At the LAK with a full core hole on r²SCAN geometries level, an O atom (neighbours In at 2.17 Å (which has 5 O), In at 2.18 Å (6 O), In at 2.20 Å (6 O), In at 2.26 Å (6 O)) in amorphous In-Zn-O with In:Zn = 2:1 (defect-free quenched configuration #4, spectral broadening 1 eV, measured ZnO peak used as the energy calibration standard) (remark: not checked against measurements; a learned potential made the glass) shows an absolute height of the 1st of 3 peaks in the oxygen K-edge absorption spectrum of 1.00 Mb, an absolute height of the 2nd of 3 peaks in the oxygen K-edge absorption spectrum of 0.73 Mb and an O K-edge NEXAFS cross section at the 3rd of 3 maxima of 0.35 Mb.